DFT results

S4Se2W3 (Cm, No. 8), two-dimensional crystal, 2L by r2SCAN+D3(BJ) => energy of cleavage 0.49 J/m2